DFT results

Crystal; Space group; System; Method; Remark; Binding energy of the solute–vacancy pair (positive values mean binding) [eV]
HfB2; P6/mmm; Os migration by the vacancy mechanism, on Hf's site, paired with a vacancy of Hf; optB86b-vdW on r²SCAN geometries; "not checked against measurements; may not be converged with the cell's size"; 0.85